O-precovered Rh(211) (16.9 × 10¹⁴ O cm⁻²): O₂* → 2 O*, 1.07 nm² cell / harmonic transition-state theory on rev-vdW-DF2 (remark: this method missed its lab check on clean surfaces' barriers; the layer has a lower arrangement that the search missed; the surface itself rearranges; may include a further rebuilding of the surface; the layer is metastable; any barrier to entering the layer is left out) / common logarithm of the reaction probability per surface collision from the gas phase at 300 °C, layer blocking not included 0.0
Al(C₂H₅)₃(ads) → Al(C₂H₅)₂(ads) + C₂H₅(ads) on θ-CuAl₂(001) (Al termination, acetylacetonate precoverage 2.2 nm⁻²), 1.83 nm² cell, acac: acetylacetonate / harmonic transition-state theory on r2SCAN+rVV10//rev-vdW-DF2 (remark: the same calculation in rev-vdW-DF2 missed its lab check on clean surfaces' barriers; the layer has a lower arrangement that the search missed; the surface itself rearranges; the layer rearranges into a higher form than its reference, and a lower one may exist; only an estimate, as no saddle converged; may be too fast, as any rise to the separated fragments isn't counted) / common logarithm of the reaction probability per surface collision from the gas phase at 300 °C, layer blocking not included -4.1
reaction N2* → 2 N* on Si-terminated tetragonal MoSi2(112) precovered with 16.9 Si per nm², 1.24 nm² cell / harmonic transition-state theory on RPBE//rev-vdW-DF2 (remark: the layer has a lower arrangement that the search missed; the surface itself rearranges; counts from the reactant's rearranged layer) / log10 of the probability of reaction per surface impingement from the gas at 300 °C -13.6
the reaction N2H4* → 2 NH2* on Ru(0001) precovered with 1.3 PhEt per nm², 1.59 nm² cell, PhEt: ethylbenzene / harmonic transition-state theory on RPBE//rev-vdW-DF2 (remark: any barrier to entering the layer is left out) / common logarithm of the reaction probability per surface collision from the gas phase at 300 °C, layer blocking not included -3.6
the reaction Ni(iPr-amd)2* → Ni(CH3CH(CH3)NC(CH2)NCH(CH3)CH3)(iPr-amd)* + H* on Ni/Si-terminated NiSi(111) precovered with 2.6 H per nm², 1.54 nm² cell, iPr-amd: N,N'-diisopropylacetamidinate / harmonic transition-state theory on RPBE//rev-vdW-DF2 (remark: the layer rearranges into a higher form than its reference, and a lower one may exist; may be too fast, as any rise to the separated fragments isn't counted) / common logarithm of the reaction probability per surface collision from the gas phase at 300 °C, layer blocking not included -24.5
decomposition of surface-bound MoO₂Br₂ to surface-bound MoOBr₂ and O on Mo(110) with 10.7 coadsorbed H atoms per nm², 1.12 nm² cell / harmonic transition-state theory on r2SCAN+rVV10//rev-vdW-DF2 (remark: the same calculation in rev-vdW-DF2 missed its lab check on clean surfaces' barriers; the layer rearranges into a higher form than its reference, and a lower one may exist; may be too fast, as any rise to the separated fragments isn't counted) / common logarithm of the reaction probability per surface collision from the gas phase at 300 °C, layer blocking not included 0.0
reaction Rh(acac)3* → Rh(acac)2* + acac* on Si-terminated MnP-type RhSi(011) (axes b < a < c) precovered with 2.5 N(CH3)2 per nm², 1.58 nm² cell, acac: acetylacetonate / harmonic transition-state theory on r2SCAN+rVV10//rev-vdW-DF2 (remark: the same calculation in rev-vdW-DF2 missed its lab check on clean surfaces' barriers; a lower path may have been missed; any barrier to entering the layer is left out; may be too fast, as any rise to the separated fragments isn't counted) / common logarithm of the reaction probability per surface collision from the gas phase at 300 °C, layer blocking not included -5.2
elementary step AlH(CH₃)₂* → AlH(CH₃)* + CH₃* over the Al/Sc termination of Al₃Sc(111) after deposition of 16.4 Al atoms per nm², 1.16 nm² cell / harmonic transition-state theory on rev-vdW-DF2 (remark: this method missed its lab check on clean surfaces' barriers; the surface itself rearranges; counts from the reactant's rearranged layer) / log10 of the probability of reaction per surface impingement from the gas at 300 °C 0.0
reaction AlH3(N(CH3)3)* → AlH2(N(CH3)3)* + H* on Al-terminated RuAl(100) precovered with 14.9 Al per nm², 1.07 nm² cell / harmonic transition-state theory on rev-vdW-DF2 (remark: this method missed its lab check on clean surfaces' barriers; the layer is metastable; may be too fast, as any rise to the separated fragments isn't counted) / log10 of the probability of reaction per surface impingement from the gas at 300 °C 0.0
the reaction AlH2(Me-amd)* → AlH2* + Me-amd* on Ir(111), Me-amd: N,N'-dimethylacetamidinate / harmonic transition-state theory on rev-vdW-DF2 (remark: this method missed its lab check on barriers) / log10 of the probability of reaction per surface impingement from the gas at 300 °C 0.0
CH₃CHCH₂* decomposition to CH₂CHCH₂* + H* over Co/Si-terminated CoSi(100) with 15.4 atoms/nm² of predeposited silicon, 1.17 nm² cell / harmonic transition-state theory on r2SCAN+rVV10//rev-vdW-DF2 (remark: the same calculation in rev-vdW-DF2 missed its lab check on clean surfaces' barriers; the barrier may be too high, as the path starts above the reactants' lowest state; the surface itself rearranges; the layer rearranges into a higher form than its reference, and a lower one may exist; the slab's lower magnetic state isn't used) / log10 of the probability of reaction per surface impingement from the gas at 300 °C -3.2
the reaction HCl* → Cl* + H* on Si-terminated C54-TiSi2(111) precovered with 10.3 Cl per nm², 1.36 nm² cell / harmonic transition-state theory on rev-vdW-DF2 (remark: this method missed its lab check on clean surfaces' barriers; the layer has a lower arrangement that the search missed; the surface itself rearranges; counts from the reactant's rearranged layer; may include a further rebuilding of the surface; the saddle is mainly another motion than the bond's breaking) / common logarithm of the reaction probability per surface collision from the gas phase at 300 °C, layer blocking not included -6.9